DFT results

When Ta5Nb5Mn2 (space group Pmma) (2 + 2 superlattice) is calculated with r²SCAN, the mean distance from Ta to its 14 nearest neighbours is 2.987 Å.

We ran r²SCAN on Ta5V5Cu2 (space group Pmmm) (m/n superlattice, m = 1, n = 1) and found that its mean distance from Ta to its 14 nearest neighbours is 2.886 Å.